Simulation summary

When the O–vacancy complex ($\mathrm{O_{C}}$–$\mathrm{V_{Si}}$) in 4H-SiC (4H polytype, charge -1, spin 1/2, on the hexagonal site of C and the quasi-cubic site of Si, about C1 symmetry, nucleus: C with 3 Si at 1.78 to 1.79 Å, 3.37 Å from the atom with the most spin) is calculated with r2SCAN on HSE06 geometries, the Voronoi atomic spin population ρ is 0.087 electrons. We ran DD-PBE0 on HSE06 geometries on the S–Cl complex ($\mathrm{S_{Si}}$–$\mathrm{Cl_{i}}$) in Si (charge 0, spin 1/2, about Cs symmetry, nucleus: Si with 4 Si at 2.34 to 2.36 Å, 3.44 Å from the atom with the most spin, mean of 2 alike) and found that its Voronoi atomic spin population ρ is 0.021 electrons. We ran HSE on the C interstitial in beta-Si$_3$N$_4$ (charge 0, spin 1, about Cs symmetry, nucleus: Si with 3 N at 1.71 to 1.74 Å and 1 C at 1.86 Å, 2.35 Å from the atom with the most spin) and found that its Voronoi atomic spin population ρ is 0.054 electrons, its l = 0 projected spin population in the atom's PAW sphere is 0.009 electrons, its spin-up minus spin-down p occupation in the atom's PAW sphere is 0.018 electrons and its d-orbital spin population in the atom's PAW sphere is 0.009 electrons. We ran PBEsol on HSE06 geometries on the Zn–Zn complex ($\mathrm{Zn_{Ga}}$–$\mathrm{Zn_{Ga}}$) in ZnGaInO$_4$ in #10 (Ga and Zn ordered in rows, charge +1, spin 3/2, about Cs symmetry, nucleus: Ga with 5 O at 1.84 to 2.15 Å, 3.97 Å from the atom with the most spin, mean of 2 alike) (remark: a mean over unlike nuclei or directions) and found that its Voronoi atomic spin population ρ is -0.003 electrons. We ran PBEsol on HSE06 geometries on Al on Si's site next to Al on Si's site in alpha-quartz SiO2 in P3221 (charge -1, spin 1/2, about C1 symmetry, nucleus: Si with 4 O at 1.58 to 1.62 Å, 3.92 Å from the atom with the most spin) and found that its Voronoi atomic spin population ρ is 0.001 electrons. We ran HSE on the P–vacancy complex ($\mathrm{P_{Ge}}$–$\mathrm{V_{Si}}$) in zinc-blende SiGe (an ordered alloy, charge 0, spin 1/2, about Cs symmetry, nucleus: Ge with 3 Si at 2.41 to 2.50 Å, 3.64 Å from the atom with the most spin, mean of 2 alike) and found that its Voronoi atomic spin population ρ is 0.034 electrons, its l = 0 projected spin population in the atom's PAW sphere is 0.007 electrons, its spin-up minus spin-down p occupation in the atom's PAW sphere is 0.010 electrons and its d-orbital spin population in the atom's PAW sphere is 0.002 electrons. We ran DD-PBE0 on HSE06 geometries on the O–H complex ($\mathrm{O_{N}}$–$\mathrm{H_{i}}$) in sinoite (Si$_2$N$_2$O) (charge -1, spin 1/2, about C1 symmetry, nucleus: Si with 1 O at 1.76 Å, 3 N at 1.77 to 1.82 Å and 1 Si at 2.48 Å, with the most spin) (remark: this charge is never the stable one) and found that its Voronoi atomic spin population ρ is 0.311 electrons. We ran PBEsol on HSE06 geometries on the H–H complex ($\mathrm{H_{i}}$–$\mathrm{H_{i}}$) in polar orthorhombic HfO$_2$ in #29 (charge +1, spin 1/2, about C1 symmetry, nucleus: Hf with 7 O at 2.05 to 2.22 Å, 4.63 Å from the atom with the most spin) (remark: this charge is never the stable one; the electron may be partly the host's own) and found that its Voronoi atomic spin population ρ is 0.016 electrons.